## PbPd2 [P6_3/mmc, no. 194], -2% biaxial strain in the (0001) plane
EAM (force field) results
E_strain: 10.43 meV per atom
half-trace of the in-plane stress tensor (compression negative): -4.477 GPa

## Ba2O6SeZn [Fm-3m, no. 225], +2.4% uniaxial strain along [001], other dimensions held
DFT (r2SCAN) results
E_strain: 2.842 meV per atom
uniaxial stress (tension positive): 3.271 GPa

## TaTi2Se4Te2 [P3m1], -1% biaxial strain in the (0001) plane
r²SCAN+D3(BJ) results
E_strain: 2.719 meV per atom
half-trace of the in-plane stress tensor (compression negative): -1.594 GPa

## Ag4Ba2CuGe3 [P-4m2, no. 115], +1.5% biaxial strain in the (001) plane
PET-OMAD-S (machine-learned potential) results
E_strain: 1.652 meV per atom
half-trace of the in-plane stress tensor (compression negative): 0.863 GPa

## BrI2Pt [C2/c, no. 15], +2% biaxial strain in the (001) plane
DFT (PBEsol) results
E_strain: 1.784 meV per atom
half-trace of the in-plane stress tensor (compression negative): 0.483 GPa

## Hf6Zn4InPb [I4/mmm], +3% biaxial strain in the (001) plane, other dimensions held
DFT (r2SCAN) results
remark: doubtful
E_strain: 24.49 meV per atom

## C4H6AuF6N2P [Pa-3, no. 205], +2% uniaxial strain along [110]
SevenNet-l3i5+D3(BJ) (machine-learned potential) results
E_strain: 0.145 meV per atom
uniaxial stress (tension positive): 0.170 GPa

## Ge4HfV6Zr [Amm2, no. 38], +1.2% biaxial strain in the (001) plane
MACE-MPA-0 (machine-learned potential) results
E_strain: 2.777 meV per atom
half-trace of the in-plane stress tensor (compression negative): 2.246 GPa

## Ge2Pb2Si [Cm, no. 8], +1% uniaxial strain along [100]
DFT (PBEsol) results
E_strain: 0.585 meV per atom
uniaxial stress (tension positive): 0.692 GPa

## CGe4Si4Sn [Cm, no. 8], +2.25% biaxial strain in the (100) plane
DFT-LDA results
E_strain: 11.32 meV per atom
half-trace of the in-plane stress tensor (compression negative): 4.108 GPa

## Ge4SeTe3 [Cm], +3.6% shear strain between [010] and [001]
DFT (PBEsol) results
E_strain: 6.007 meV per atom
shear stress τ: 2.127 GPa

## B3Ga2N5 [Cm, no. 8], -0.75% biaxial strain in the (010) plane
PET-MAD-S 1.6 (machine-learned potential) results
E_strain: 2.122 meV per atom
half-trace of the in-plane stress tensor (compression negative): -5.740 GPa